SrZnTe2 (P3m1, trigonal) by r2SCAN => enthalpy of formation -1.1 eV per atom
Au2RuO3 (C2/m) by r2SCAN => enthalpy of formation -0.5 eV per atom